r2SCAN+rVV10 run on Cl-terminated Si0.5Ge0.5(100)-(2×1) with one Cl per dimer atom, etch step Cl2(g) → Cl (held as an anion, near the surface but with no covalent bond to it) + Cl (on a further Ge and a further Si), with the surface's Ge-Si parted (the first reaction of Cl2 near the Si-Ge back bond of (*Ge)2(*GeCl)SiCl), near the site: one Ge that starts bonded to Si at 2.38, Ge at 2.44, Ge at 2.44 and Ge at 2.45 Å, 1.22 nm² cell (remark: its k-points omit Γ, so the gap may be too wide; one random arrangement of the alloy) finished: E_HOMO (slab, before reaction, vs. vacuum) = -6.31 eV, position of the slab's lowest empty level prior to reaction, with the vacuum level set to zero = -4.82 eV